Simulation summary

With r2SCAN meta-GGA, we obtain for orthorhombic NiO<sub>2</sub> [Pnma] a mass density of 5.59 g/cm3 and an energy of cohesion of 4.29 eV atom⁻¹.
Calculations on chalcopyrite ZnGeAs2 [I-42d] (temperature: 300) with HSE06 hybrid DFT yield a maximum directional lattice thermal conductivity κ<sub>lat</sub> at T = 300 K (BTE with HSE06 force constants) of 19.93 W m⁻¹ K⁻¹, a Tr(κ<sub>L</sub>)/3 of the isotope-pure crystal at 300 K from the phonon Boltzmann equation with HSE06 of 19.85 W m⁻¹ K⁻¹, a 4ph share of the total scattering rate of heat-carrying phonons at 300 K (HSE06 phonon BTE) of 8.5 %, a HSE06 BTE mean free path Λ<sub>50</sub> at 50% thermal conductivity accumulation at 300 K of 230.4 nm, an a-axis lattice thermal conductivity at 300 K (BTE, HSE06) of 18.98 W m⁻¹ K⁻¹ and a κ<sub>L</sub> along b at 300 K (BTE, HSE06) of 18.98 W m⁻¹ K⁻¹. In the lab, it shows a thermal conductivity of 11 W/(m K) (300 K).
With HSE06 hybrid DFT, we obtain for triclinic MgAl<sub>2</sub>Si<sub>3</sub>O<sub>10</sub> [P-1] a calculated band gap E<sub>g</sub> of 7.58 eV.
Calculations on the (0 0 1) face of tetragonal RbPO<sub>3</sub> [P-42<sub>1</sub>c] with r2SCAN meta-GGA yield a surface energy γ of 0.27 J m-2.
Calculations on tetragonal CaN<sub>4</sub> [I4/mmm] (wavelength: 633, thickness: 10) with r²SCAN, for the best-conducting or the mean polarisation yield a lowest plasmon energy (best-conducting or mean polarization) of 3.58 eV.
With r2SCAN meta-GGA, we obtain for R-Nb<sub>2</sub>O<sub>5</sub> [C2/m] an incompressibility of 159 GPa.
With HSE06 hybrid DFT, we obtain for Cd5SeS4 [R3m] an electron Fermi-surface complexity factor calculated with the HSE06 hybrid functional of 0.9, a m<sub>e</sub>* (HSE06, lightest direction) of 0.17 m_0, a largest principal electron effective mass (HSE06) of 0.17 m_0, a smallest HSE06 direct gap between the first and second conduction bands near the band edge of 1.05 eV, an assured electron complexity factor (HSE06) of 0.9 and an assured HSE06 electron DOS effective mass of 0.16 m_0.
Calculations on Sc2IrO6 [P42/mnm] with r2SCAN meta-GGA yield a total magnetic moment per atom of 0.00 μB per atom.
With r2SCAN meta-GGA, we obtain for tetragonal Cr<sub>5</sub>PoTe<sub>4</sub> [I4/m] a cell volume per atom of 24.1 Å3/atom.
With r2SCAN meta-GGA, we obtain for tetragonal Li<sub>2</sub>NiGeO<sub>4</sub> [P4<sub>1</sub>22] a modulus of rigidity of 90 GPa and an elastic modulus (E) of 224 GPa.
Calculations on rhombohedral Ac<sub>3</sub>Os [R-3] with r2SCAN meta-GGA (remark: the magnetic order is undecided) yield a maximum atomic magnetic moment μ<sub>max</sub> of 0.02 μB, a magnetic polarization J of 0.02 T and a magnitude of the spin polarisation P at the Fermi energy of 2 %.
With r²SCAN+U, with Gd³⁺ and U = 5 eV, we obtain for tetragonal GdYH<sub>2</sub>O<sub>2</sub> [P-4m2] (U: 5, valence: 3) an energy position of the topmost occupied 4f state from r²SCAN+U of -5.3 eV and a lowest-lying empty 4f level position calculated with r2SCAN + Hubbard U of 6.3 eV.